{"formula": "La₆In₂CO", "sg": "No. 225", "xc": "r2SCAN", "density of states N(E) averaged over approximately E_F ± 0.4 eV [states/eV per atom]": 0.511}